LC-ωPBE-D3(BJ)/SMD//B3LYP-D4 predicts that the hydrolytic cleavage by H<sub>3</sub>O⁺(aq) of the Si–O bond in Si(NHSiH<sub>3</sub>)<sub>2</sub>(OH)-OSiH<sub>3</sub> (a molecular model of SiO_xN_y) (3 additional explicit H₂O, etchant at 1 mol L⁻¹, associative reaction path) (remark: this method missed its lab check; the change with temperature is unreliable) has a log10 of the reaction rate per bond in 1/s from the Eyring equation at 80 °C with 1 M etchant of 2.2 and a log10 of the reaction rate per bond in 1/s from the Eyring equation at 160 °C with 1 M etchant of 2.0.

DLPNO-CCSD(T)/CBS//B3LYP-D4 plus ωB97M-V/SMD solvation gives the aqueous-phase reaction of F⁻ with Si(OH)<sub>3</sub>-SiH<sub>3</sub> (Si cluster model) that breaks the Si-Si bond (2 additional explicit H₂O, etchant at 1 mol L⁻¹, associative reaction path) (remark: this method missed its lab check; the change with temperature is unreliable; B3LYP-D4 and ωB97M-V disagree, so the saddle may be misplaced) a log10 of the reaction rate per bond in 1/s from the Eyring equation at 80 °C with 1 M etchant of 5.4.

ωB97M-V/C-PCM//B3LYP-D4 gives the aqueous cleavage of the Si-C bond of Si(NH2)3-CH2SiH3 (a cluster model of SiCN) by OH⁻ (3 further explicit waters, etchant at 1 mol/L, associative path) (remark: this method missed its lab check; the change with temperature is unreliable) a log10 of the reaction rate per bond in 1/s from the Eyring equation at 80 °C with 1 M etchant of -4.6.

ωB97M-V/C-PCM//B3LYP-D4 gives the reaction of the F⁻ anion with GeCl(OH)<sub>2</sub>–OGeH<sub>3</sub> (model compound for GeO<sub>2</sub>) that cleaves the Ge–O linkage in water (3 additional explicit H₂O, etchant at 1 mol L⁻¹, associative reaction path) (remark: this method missed its lab check; the change with temperature is unreliable) a log10 of the reaction rate per bond in 1/s from the Eyring equation at 80 °C with 1 M etchant of 4.1.

ωB97M-V/C-PCM//B3LYP-D4 predicts that the aqueous cleavage of the Si-O bond of Si(OH)2-O in the ring Si(OH)2O(Si(OH)2O)3 (a cluster model of SiO2) by HF2⁻ (3 additional explicit H₂O, etchant at 1 mol L⁻¹, associative reaction path) (remark: this method missed its lab check; the change with temperature is unreliable) has a log10 of the reaction rate per bond in 1/s from the Eyring equation at 80 °C with 1 M etchant of 5.8.